{"compound": "pristine Cu(111)", "system": "reaction RuO4 → RuO4* (between the inhibitors) at a full inhibitor layer of butylphosphonic acid (bound by BuPO3H2 → PC4H10O3* + ½ H2; 5.4 per nm²), less one molecule per cell,, at a gas pressure of 10 Pa, in a 1.48 nm² simulation cell", "method": "transition-state theory on r2SCAN+rVV10", "remark": "not checked against measurements; from a constrained structure, not a true saddle; the adsorbed precursor is ionized, so this holds only at about one per cell; the inhibitors move aside, over an unknown barrier; the reference layer relaxed to a lower form; the top may be a constrained point on the way into the layer; with estimated vibrations", "log10(r_net / s⁻¹) per site at 150 °C, competing reactions neglected": 3.7, "log10(r_net / s⁻¹) per site at 250 °C, competing reactions neglected": 3.2, "log10(r_net / s⁻¹) per site at 350 °C, competing reactions neglected": 2.8}
{"compound": "pristine W(110)", "system": "reaction Mo(NtBu)2(NMe2)2 → Mo(NtBu)2(NMe2)* + NMe2* (Mo(NtBu)2(NMe2)2 = bis(tert-butylimido)bis(dimethylamido)molybdenum) at a full inhibitor layer of butanethiol (bound by BuSH → C4H9* + S* + ½ H2; 2.7 per nm²), less one molecule per cell,, at a gas pressure of 10 Pa, in a 1.48 nm² simulation cell", "method": "transition-state theory on r2SCAN+rVV10", "remark": "not checked against measurements; the product can fall back, so it assumes a further step that takes 1 s; with estimated vibrations", "log10(r_net / s⁻¹) per site at 150 °C, competing reactions neglected": -10.6, "log10(r_net / s⁻¹) per site at 250 °C, competing reactions neglected": -12.3, "log10(r_net / s⁻¹) per site at 350 °C, competing reactions neglected": -13.5}